formula; symmetry; theory; ΔEf [eV atom⁻¹]
ScSbSe3; R3m; r2SCAN+rVV10; -1.09